DFT results

Hf-doped rutile TiO2 (1 Hf replacing Ti in 8 formula units), commensurately strained (110) film on SnO2, single Cm domain at 0 K, indexed on the ideal rutile cell with a ≤ b, fixed-strain boundary conditions | LDA (remark: the same calculation in r2SCAN+rVV10 missed its lab check; functionals give different space groups; for one orientation of the dopants; the cell is polar, so this may be a frozen ferroelectric's response; undoped rutile TiO2 comes out much too soft) | mean static permittivity: 124 | static permittivity normal to the film: 90.1 | static permittivity along a: 78.4 | static permittivity along b: 78.4 | static permittivity along c: 214
zincblende gallium monoarsenide, F dopant on an As site (F_As), charge +1, spin 1/2, about Cs symmetry, nucleus: As with 4 Ga at 2.45 Å, 6.19 Å from the atom with the most spin, mean of 2 alike | r2SCAN on HSE06 geometries (remark: this charge is never the stable one) | net spin on the atom (in its Voronoi cell): 0.018 electrons
amorphous WO3 with 4.1 OH per nm² (a model of tungsten's native oxide), reaction MoO2Br2 → MoO2Br* + Br*, 1.46 nm² cell | HSE06-D3(BJ)//r2SCAN+rVV10 (remark: r2SCAN+rVV10 missed its lab check on barriers; a lower path may exist; a structure isn't fully relaxed; one patch of a glass that a learned potential made; the saddle may be that of another motion) | activation barrier (from the adsorbed state): 0.28 eV | transition-state energy (relative to the separated reactants): -0.45 eV
interstitial C near the interface of SiO2 on the polar faces of 4H-SiC, 0.6 Å into the amorphous SiO2 from interface 2, the C face, (000-1), of 4H-SiC against SiO2, bonded to 1 C + 2 O at charge +2, bonded to 1 C + 1 H + 1 O + 1 Si at charge -2 | HISS (remark: one site in one model; one charge is only metastable; includes a wider rearrangement of the stack; the same calculation in HSE06 missed its lab check) | transition level above valence band of 4H-SiC (0/-1): 4.01 eV
an interstitial O2 molecule in amorphous In-Zn oxide (In:Zn = 1:5), charge -2, as a peroxide ion, with O bonded to Zn at 2.30 Å, Zn at 2.38 Å, In at 2.63 Å, and O bonded to Zn at 1.95 Å, Zn at 2.13 Å, In at 2.25 Å | r2SCAN (remark: a learned potential made the glass; in a larger cell the conduction band may take its electrons) | O-O bond length: 1.496 Å | highest harmonic wavenumber of the defect's atoms, with the host held: 828 cm-1 | mean Bader charge of that O: -0.73 e
unsupported 6-cation-layer ZrO2 (001) slab cleaved from the monoclinic P21/c phase, under -1.5% biaxial strain, clean surfaces | r2SCAN+rVV10 (remark: not checked against measurements) | mean bond length in cation layer 1 (counted from the surface, mean of both faces): 2.057 Å | mean bond length in cation layer 2 (counted from the surface, mean of both faces): 2.116 Å | mean bond length in cation layer 3 (counted from the surface, mean of both faces): 2.124 Å
Si-O bond-breaking step in PSG wet etching by aqueous HF (cluster model SiF3-OPO(OH)2), associative pathway, 3 additional explicit waters, etchant concentration 1 mol/L | PBE0-D3(BJ)/SMD//B3LYP-D4 (remark: this method missed its lab check) | Gibbs energy barrier at 25 °C (largest rise from the reactants or any minimum reached first): 38.9 kJ/mol | log10 of the Eyring rate per bond in s⁻¹ (25 °C, 1 mol/L of etchant): 6.0
indium monophosphide (F-43m), pulled along [100] under a steady isostatic pressure of 8 GPa, otherwise free to deform, stress and strain zeroed after pressurization | r2SCAN (remark: past the first instability in r2SCAN) | strain enthalpy (at 20% tensile strain): 208.3 meV/atom | strain enthalpy (at 22.5% tensile strain): 266.7 meV/atom | strain enthalpy (at 25% tensile strain): 331.4 meV/atom | strain enthalpy (at 27.5% tensile strain): 400.7 meV/atom | strain enthalpy (at 30% tensile strain): 472.4 meV/atom | strain enthalpy (at 32.5% tensile strain): 544.8 meV/atom